Task: estimate the r2SCAN+rVV10 result for Al_5/4H-SiC(0001) with each topmost Si atom capped by one H (most stable structure located, not reacted with the substrate) (remark: this method missed its lab check; a larger cell may hold a lower, longer shape; rests on an intact structure that is metastable against reacting with the surface).
Answer: binding energy per atom against isolated adatoms (positive if bound) 1.65 eV, energy to detach one atom as an isolated adatom 2.44 eV, energy per atom relative to the bulk metal 1.79 eV, binding energy per atom against free atoms (positive if bound) 1.95 eV and energy to split into adsorbed clusters of 3 and 2 atoms 3.11 eV

Q: What does r2SCAN+rVV10//rev-vdW-DF2 give for AlBrI3 adsorbed on the Al-terminated Al3Ti(110) surface (remark: the same calculation in rev-vdW-DF2 missed its lab check)?
A: The formation energy (against Al(s), HBr(g), HI(g) and H2(g)) is -5.94 eV.

Task: estimate the LC-ωPBE-D3(BJ)/SMD//B3LYP-D4 result for the aqueous cleavage of the In-O bond of In(OH)2(H2O)-OSn(OH)3 (a cluster model of an oxide of In, Ga, Zn or Sn, such as IGZO or ITO) by acid hydrolysis with H3O⁺ (3 additional explicit water molecules, 1 M etchant, hydrolysis) (remark: this method missed its lab check; the change with temperature is unreliable; the metal has fewer neighbors than in many solids, so may react far more easily than its film; the metal may hold too few waters; ωB97M-V's barriers on metals are below measured ones; forms with a further bridge, which can be much lower, were left out).
Answer: log10 of the Eyring rate per bond in s⁻¹ (80 °C, 1 mol/L of etchant) 4.9 and log10 of the Eyring rate per bond in s⁻¹ (160 °C, 1 mol/L of etchant) 6.0

Task: estimate the DFT (r2SCAN) result for nitrogen substituting for oxygen in amorphous indium gallium zinc oxide (In:Ga:Zn = 4:1:1) (O site originally coordinated by Ga (2.07 Å) and three In (2.18, 2.19, 2.20 Å), EF at the CBM, referenced to ½N2 and ½O2) (remark: a learned potential made the glass; not checked against measurements, and a related check on crystals missed; one site in one model).
Answer: formation energy (charge +1) 5.55 eV and formation energy (charge -1) 4.81 eV

Task: estimate the rev-vdW-DF2 result for Mo(110) with adsorbed CHCHC(O)CCHC.
Answer: shortest bond from adsorbate C to surface Mo 2.00 Å, shortest bond from adsorbate O to surface Mo 2.10 Å, longest C-C bond length within the adsorbate 1.49 Å and C-O bond length within the adsorbate 1.38 Å

Q: What does harmonic transition-state theory on rev-vdW-DF2 give for the reaction CH2C(C)CH2* → CH2C(C)CH* + H* on Ru(0001) (remark: this method missed its lab check on barriers)?
A: The log10 of the forward rate constant in s⁻¹ (200 °C) is 7.6, the log10 of the forward rate constant in s⁻¹ (300 °C) is 8.6, the log10 of the forward rate constant in s⁻¹ (400 °C) is 9.3 and the log10 of the backward rate constant in s⁻¹ (300 °C, per site at unit coverages) is 8.3.

Task: estimate the rev-vdW-DF2 result for HCO adsorbed on Rh(111) precovered with 7.9 O per nm² (1.01 nm² cell) (remark: this method missed its lab check on clean surfaces; the layer rearranges into a higher form than its reference, and a lower one may exist; the search may have missed a lower arrangement of the layer).
Answer: formation energy (against CH4(g), H2O(g) and H2(g)) 2.16 eV

Q: What does r2SCAN+rVV10 give for a Cl atom (in Cl3Hf; bonded to Hf; one of 3 alike) of the adsorbed product of the step O-H* + HfCl4 → O-HfCl3* + HCl on (101) surface of α-cristobalite SiO2 bearing 2.4 trimethylsiloxy and 2.4 OH groups per square nanometer (adsorbed at an areal density of 0.61/nm²) (remark: one of several forms of this termination; the product may have lower forms)?
A: The bond length Cl-Hf is 2.30 Å and the height above the adsorbate-free surface's top heavy atom is -2.1 Å.